Compound; Space group; Theory; Mass density [g cm⁻³]; Energy relative to competing phases [meV per atom]; Cohesive energy [eV per atom]
TlCsI4; I-4; r²SCAN; 4.71; 19; 2.17